Simulation summary

## Cu grown by thermal ALD on Cu(111) from Cu(hfac)(COD)/CH3CH(CH3)OH, doses: 10 Pa for 2 s then 100 Pa for 10 s, with 5 s purges, cod: 1,5-cyclooctadiene, hfac: hexafluoroacetylacetonate
a mean-field microkinetic model on optB88-vdW//rev-vdW-DF2 (worse than guessing on published processes) results
remark: this model missed its lab check; the precursor already loosens a ligand as it lands; the model has no sink for the precursor's carbon, so any that stays limits growth; unlimited, CVD-like growth from an endless supply of gas, with solid C favoured
net GPC (Cu, 200 °C): 0.24 atoms/nm²